DFT results

## wz-GaN, (0001) film at -2% biaxial strain, uniform polarization reversal through the layered hexagonal structure
r2SCAN+rVV10 results
remark: this method missed its lab check; real films switch at far lower fields
theoretical intrinsic coercivity from the steepest slope of the polarization-reversal path, forward: 55.0 MV/cm
intrinsic Ec from the steepest slope of the path (backward): 55.0 MV/cm